DFT results

The reaction Hf(NMe2)4 → HfC8H24N4(H)* (in which the surface's O-H bond parts, with what it took from the surface in brackets; Hf(NMe2)4 = tetrakis(dimethylamido)hafnium) at a full inhibitor layer of FC6H4NH2 (bound by FC6H4NH2 + OH* → C6H5NF* + H2O; 3.3 per nm²), less one molecule per cell, on a-HfO2 slab with 6.7 surface OH per nm² (cell footprint 1.19 nm²) was studied in optB88-vdW//r²SCAN+rVV10 (remark: not checked against measurements; one patch of a glass that a learned potential made), where its reaction energy from the separated reactants to the adsorbed products equals -1.75 eV.